## CaMoO₄ in I4₁/amd, tetragonal, (110) facet, 7.8 Å thick
MS1 results
remark: doubtful: it includes the strain energy of another functional's geometry
surface energy per unit area: 0.51 J/m^2

## Cr₂Fe in Fmmm, orthorhombic, (001) facet, 11.9 Å thick
PBEsol results
surface energy per unit area: 3.80 J/m^2

## SrMg2As2 in P-3m1, (11-20) surface, 4.4 Å film
LDA results
remark: doubtful: it includes the strain energy of another functional's geometry
surface energy per unit area: 0.82 J/m^2

## RuGa₂ in Fddd, orthorhombic, (001) facet, 10.8 Å thick
HSE06 results
remark: doubtful: it includes the strain energy of another functional's geometry
surface energy per unit area: 1.93 J/m^2